Calculated properties

compound	space group	system	method	remark	spin-summed Fermi surface area [Å⁻²]	⟨v_F⟩ [×10⁵ m/s]	density of states at the Fermi level [states/(eV atom)]
C15 CuBe2	-	-	RPBE	not checked against measurements	22.8	8.92	0.154
D022 Al3V	I4/mmm	D022 structure	r²SCAN	not checked against measurements	3.39	2.69	0.196